First-principles data

formula & symmetry & theory & result \\
\hline
La$_3$IrAu & No. 2 & DFT (r2SCAN) & mean Bader atomic volume of lanthanum 25.9 Å³; mean Bader atomic volume of iridium 32.8 Å³; mean Bader atomic volume of gold 36.8 Å³ \\
TlScPuBr$_6$ & No. 163 & r2SCAN+U & mean Bader atomic volume of thallium 34.5 Å³; mean Bader atomic volume of scandium 10.9 Å³; mean Bader atomic volume of plutonium 24.5 Å³; mean Bader atomic volume of bromine 41.5 Å³ \\
HgGeI$_4$ & No. 12 & r2SCAN+rVV10 & mean Bader atomic volume of mercury 22.8 Å³; mean Bader atomic volume of germanium 19.2 Å³; mean Bader atomic volume of iodine 43.1 Å³ \\
Ni$_8$PtSi$_4$B$_2$ & No. 121 & DFT (r2SCAN) & mean Bader atomic volume of nickel 10.2 Å³; mean Bader atomic volume of platinum 21.2 Å³; mean Bader atomic volume of silicon 10.2 Å³; mean Bader atomic volume of boron 7.0 Å³ \\
ZnSc$_5$Se$_4$ & No. 87 & DFT (r2SCAN) & mean Bader atomic volume of zinc 28.8 Å³; mean Bader atomic volume of scandium 11.7 Å³; mean Bader atomic volume of selenium 29.2 Å³ \\
C18H16O5S & P-1 & r2SCAN+rVV10 & mean Bader atomic volume of carbon 9.4 Å³; mean Bader atomic volume of hydrogen 6.1 Å³; mean Bader atomic volume of oxygen 16.9 Å³; mean Bader atomic volume of sulfur 17.4 Å³ \\
ScNi$_3$Al$_2$ & No. 191 & DFT (r2SCAN) & mean Bader atomic volume of scandium 11.7 Å³; mean Bader atomic volume of nickel 19.0 Å³; mean Bader atomic volume of aluminum 7.1 Å³ \\
Zr$_{11}$Ni$_4$Au$_9$ & No. 65 & DFT (r2SCAN) & mean Bader atomic volume of zirconium 14.3 Å³; mean Bader atomic volume of nickel 15.7 Å³; mean Bader atomic volume of gold 24.4 Å³ \\